We ran RPBE on rescaled r2SCAN geometries on a free-standing 0.86 nm diameter [001] nanowire of IrSi (space group Pnma) (26 atoms per repeat, as Ir13Si13) and found that its electronic density of states at the Fermi energy, N(E<sub>F</sub>) is 0.479 states/(eV atom).
We ran RPBE on rescaled r2SCAN geometries on a free-standing 0.65 nm diameter [10-10] nanowire of Pt2Al3 (space group P-3m1) (15 atoms per repeat, as Al9Pt6) (remark: partly reconstructed from the ideal cut) and found that its electronic density of states at the Fermi energy, N(E<sub>F</sub>) is 0.525 states/(eV atom).
When random substitution of cobalt by palladium in CoSi<sub>2</sub> (cobalt disilicide) (space group Fm-3m) (c = 12.1/100 per lattice site, or 36% relative to Co sites only) is calculated with LDA on PBEsol geometries, the electronic density of states at the Fermi energy, N(E<sub>F</sub>) is 0.27 states/(eV atom).
When random substitution of tungsten by copper in W (tungsten) (space group Im-3m) (concentration of 6.0 per 100 host sites) is calculated with r2SCAN on PBEsol geometries, the electronic density of states at the Fermi energy, N(E<sub>F</sub>) is 0.44 states/(eV atom).
We ran LDA on PBEsol geometries on randomly placed Br atoms on Mo sites in Mo (space group Im-3m) (3.0 per 100 lattice sites) and found that its electronic density of states at the Fermi energy, N(E<sub>F</sub>) is 0.61 states/(eV atom).
When randomly distributed N interstitials in Al<sub>3</sub>Zr (zirconium trialuminide) (space group I4/mmm) (D0₂₃-type, 5.8 for every 100 host lattice sites) is calculated with PBEsol (remark: the interstitials may not be on their most stable site), the electronic density of states at the Fermi energy, N(E<sub>F</sub>) is 0.27 states/(eV atom).
We ran RPBE on rescaled r2SCAN geometries on a free-standing (0001) slab, 1.16 nm thick, of Al<sub>3</sub>Ir (space group P6<sub>3</sub>/mmc) (9-layer slab, Al-terminated on both sides, surface layer 1.32 Å above the next Al/Ir layer before relaxation) and found that its electronic density of states at the Fermi energy, N(E<sub>F</sub>) is 0.237 states/(eV atom).
We ran PBEsol on chemical (antisite) disorder in RuAl (ruthenium aluminide) (space group Pm-3m) (LRO parameter η = 0.51 (η = 1 perfectly ordered, η = 0 random), spins initialized parallel) (remark: relaxed without spin) and found that its electronic density of states at the Fermi energy, N(E<sub>F</sub>) is 0.58 states/(eV atom) and its per-atom energy increase over the pristine crystal is 0.255 eV/atom.
When a free-standing 1.33 nm diameter [110] nanowire of Al3Ti (space group I4/mmm) (D022 structure, 48 atoms per repeat, as Al36Ti12) is calculated with RPBE on rescaled r2SCAN geometries, the electronic density of states at the Fermi energy, N(E<sub>F</sub>) is 0.727 states/(eV atom).
When random substitution of nickel by silver in NiSi (nickel monosilicide) (space group Pnma) (c = 6.2/100 per lattice site, or 12% relative to Ni sites only) is calculated with LDA on PBEsol geometries, the electronic density of states at the Fermi energy, N(E<sub>F</sub>) is 0.31 states/(eV atom).
When a free-standing 1.25 nm thick (110) film of PtAl2 (space group Fm-3m) (6 atomic layers) is calculated with RPBE on rescaled r2SCAN geometries, the electronic density of states at the Fermi energy, N(E<sub>F</sub>) is 0.447 states/(eV atom).
We ran RPBE on rescaled r2SCAN geometries on a free-standing (10-10) slab, 0.43 nm thick, of Cu<sub>2</sub>Al<sub>3</sub> (space group P-3m1) (4 atomic planes, top and bottom surfaces terminated by aluminum) and found that its electronic density of states at the Fermi energy, N(E<sub>F</sub>) is 0.413 states/(eV atom).
We ran PBEsol on random substitution of aluminum by gallium in Al (aluminum) (space group Fm-3m) (concentration of 25.0 per 100 host sites) (remark: a cell changed shape, which a film might not allow) and found that its electronic density of states at the Fermi energy, N(E<sub>F</sub>) is 0.41 states/(eV atom).
We ran PBEsol on random substitution of silicon by aluminum in NiSi<sub>2</sub> (nickel disilicide) (space group Fm-3m) (c = 5.8/100 per lattice site, or 9% relative to Si sites only) and found that its electronic density of states at the Fermi energy, N(E<sub>F</sub>) is 0.27 states/(eV atom).
We ran r2SCAN on a free-standing (0001) slab, 1.28 nm thick, of WC (tungsten carbide) (space group P-6m2) (9-atomic-layer slab, W termination on both surfaces, ordered N overlayer adsorbed on the upper one at a coverage of 6.8 atoms/nm²) and found that its N(E<sub>F</sub>) per atom of the conductor is 0.307 states/(eV atom).
When a free-standing (111) slab, 1.8 nm thick, of Ni (nickel) (space group Fm-3m) (number of atomic layers N = 9) is calculated with PBEsol, the electronic density of states at the Fermi energy, N(E<sub>F</sub>) is 1.71 states/(eV atom).